Computed values

polar orthorhombic (Pca21) HfO2 with Mo on 6.25% of the cation sites and compensating vacancies on 3.12% of the cation sites, stress-free, one quasi-random Hf29Mo2O64 cell by r2SCAN+rVV10 → mean Z* of Mo 6.39 e, mean Z* of Hf 5.25 e, mean Z* of O -2.58 e